In₂GaAlO₆ (R3, No. 146), [112̄0] axis strained uniaxially by +3% | PBEsol | a-axis length: 5.207 Å | unit-cell parameter c: 13.50 Å | density ρ: 6.510 g/cm³ | mean nearest-neighbour (NN) spacing: 1.962 Å | minimum first-shell coordination distance d_min of O: 1.888 Å | maximum distance from O to its first-shell neighbors: 2.305 Å
W₂PtAl₅ (P4/mmm, No. 123) | MACE-MPA-0 (machine-learned potential) | c44: 69.81 GPa | Poisson's ratio (Voigt–Reuss–Hill average): 0.406
AlPO4 (P21) | SevenNet-0 (machine-learned potential) | E_form: -2.7 eV per atom; vs measured: AlPO4 (phase not stated): formation enthalpy -1733.8 kJ/mol (single crystal, 298 K)
Nb₃WO₈ (Immm, No. 71) | PBEsol | volume per atom: 11 Å^3/atom
4H diamond (C) (P63/mmc), -0.8% uniaxial strain along [0001] | PET-OMat-S (machine-learned potential) | ΔE vs. the undeformed cell: 1.428 meV per atom | σ (uniaxial, tension positive): -10.06 GPa
Bi₂Te₂Se, 2D sheet, -2% equibiaxial in-plane strain | PBEsol | ΔE vs. the undeformed cell: 6.440 meV per atom | mean in-plane 2D stress (positive = tensile): -1.682 N/m
ScSr₂VO₆ (P4/mmm, No. 123), P = 2 GPa | PBEsol | volume per atom: 12 Å^3/atom
tungsten phosphide (WP) (P6̄m2, No. 187), [112̄0] axis strained uniaxially by +2% | PBE | mean ε_trans: -0.519 %
Sn3WO8 (P2) | LDA (remark: doubtful: it includes the strain energy of another functional's geometry) | E_form: -2.0 eV per atom
ZrSiSe4 (Cmmm) | LDA | N(E) within ~0.2 eV of E_F: 0.178 states/eV per atom
In₆Se₅S, 2D sheet | PBE0@PBE (remark: doubtful) | CBM depth below vacuum: 3.9 eV
hexagonal molybdenum ditelluride, [11̄00] axis strained uniaxially by +3.6% | r2SCAN+rVV10 (remark: doubtful) | conduction-band effective mass: 0.58 m0